First-principles data

gaseous WCl5(NCMe) (name: (acetonitrile)pentachlorotungsten) was studied in binary-encounter-Bethe (BEB) theory on Hartree-Fock orbitals with an ωB97M-V threshold (remark: not checked against measurements; its ionization threshold is unsure; Hartree-Fock's electronic state may differ from DFT's), where its electron-impact total ionization cross section (TICS) at 70 eV equals 25.3 Å², its electron-impact total ionization cross section (TICS) at 100 eV equals 24.5 Å², its electron-impact total ionization cross section (TICS) at 200 eV equals 19.3 Å², its electron-impact total ionization cross section (TICS) at 500 eV equals 11.2 Å² and its electron-impact total ionization cross section (TICS) at 1000 eV equals 6.79 Å².